TaCo4Ir [F-43m]
functional: r²SCAN
mean Bader basin volume (Ta): 12.9 Å³
mean Bader basin volume (Co): 10.6 Å³
mean Bader basin volume (Ir): 18.6 Å³

Ho2PdGe6 [Amm2]
functional: r²SCAN
mean Bader basin volume (Ho): 16.5 Å³
mean Bader basin volume (Pd): 19.6 Å³
mean Bader basin volume (Ge): 20.8 Å³